Computed values

Formula, Symmetry, Case, Theory, Remark, Result
ZrCo5, "P6/mmm, No. 191", -, HSE06 hybrid DFT, "doubtful: the run may have ended in a false, metastable or unconverged electronic or spin state", lowest zone-centre optic mode frequency (negative when imaginary) -544.3 cm^-1
InAl2B2As5, "P1, No. 1", "P1 ordering, 63% unlike pairs", MACE-MPA-0 (machine-learned potential), -, bulk modulus 70 GPa